Computed values

Q: What does r2SCAN give for Cs2LaNp3O12 (R-3m, No. 166)?
A: The total magnetic moment per atom is 0.03 μB per atom.

Q: What does r2SCAN give for KCmS4 (P4/nbm, No. 125)?
A: The S quadrupolar coupling magnitude is 43.1 MHz and the highest S NQR frequency is 21.6 MHz.

Q: What does r2SCAN give for YZr3N4 (Pm-3m, No. 221)?
A: The formation energy from the elements is -1.91 eV atom⁻¹.

Task: estimate the HSE06 result for BiGaO2S (P4mm, No. 99).
Answer: calculated energy gap 2.41 eV

Q: What does r2SCAN give for LaIr2Si2N (I4/mmm, No. 139)?
A: The real relative permittivity (n² − k²) at 633 nm is 7.2 and the imaginary part of the relative permittivity at 633 nm is 8.7.

Task: estimate the r2SCAN+rVV10 result for C38H32F2N2Si2 (P-1, No. 2).
Answer: EFG tensor eigenvalue Vzz for F 10.6 ×10²¹ V/m² and EFG asymmetry (F) 0.02

Q: What does r2SCAN give for Sc4Mg5Ag2 (P2/m, No. 10)?
A: The EFG tensor eigenvalue Vzz for Ag is 8.14 ×10²¹ V/m² and the EFG asymmetry (Ag) is 0.74.

Task: estimate the r2SCAN result for CaLaPd2 (Fm-3m, No. 225).
Answer: mean Bader basin volume V_Bader of Ca 13.8 Å^3, mean Bader basin volume V_Bader of La 22.1 Å^3 and mean Bader basin volume V_Bader of Pd 28.5 Å^3